Computed values

r²SCAN gives Pt alloyed with Sb (T = 400 K) a grain boundary segregation energy for the lowest-energy site of -0.933 eV and a lattice volume expansion per solute atom of 4.46 Å³. r²SCAN gives Pt alloyed with B (T = 900 K) a grain boundary segregation energy for the lowest-energy site of -1.16 eV and a lattice volume expansion per solute atom of 9.26 Å³. r²SCAN gives Al alloyed with Zr (T = 450 K) a grain boundary segregation energy for the lowest-energy site of -0.743 eV and a lattice volume expansion per solute atom of 9.44 Å³.